Computed values

RbAgPuTe2S (P21/m) was studied in r²SCAN+rVV10, where its theoretical energy band gap equals 0.00 eV.

Within r²SCAN+U+rVV10, TlCu₂MoCl₈ (P-1, No. 2) is found to have a theoretical energy band gap of 0.34 eV.

Ca₅Ru₂N₆ (C2/c, No. 15) was studied in HSE06, where its theoretical energy band gap equals 0.34 eV.

Ba₃NBr₃ (C2/m, No. 12) was studied in r²SCAN+rVV10, where its theoretical energy band gap equals 1.87 eV.

Within HSE06, BaFeNpO₅ (C2/c, No. 15) is found to have a theoretical energy band gap of 1.41 eV.

Within HSE06, MnTa₂O₆ (Pbcn, No. 60) is found to have a theoretical energy band gap of 3.21 eV.

PO₂ (P2₁/m, No. 11) was studied in HSE06, where its theoretical energy band gap equals 6.17 eV.

NaAlSiS₄ (Cmcm, No. 63) was studied in HSE06, where its theoretical energy band gap equals 3.45 eV.

Within r2SCAN, Sc₁₃Co₂ (P-1, No. 2) is found to have a theoretical energy band gap of 0.00 eV.

Within HSE06, Ba₄MnTaO₈ (Cmmm, No. 65) is found to have a theoretical energy band gap of 2.67 eV.

Sc₂MgAg₆ (C2/m, No. 12) was studied in r2SCAN, where its theoretical energy band gap equals 0.00 eV.

RaSr₂OsO₆(O₂) (P2/m, No. 10) was studied in HSE06, where its theoretical energy band gap equals 1.18 eV.